Computed values

We ran r²SCAN+rVV10 on non-crystalline In-Zn-O (cation ratio In:Zn = 74:26) (remark: a learned potential made the glass) and found that its density ρ is 6.61 g/cc.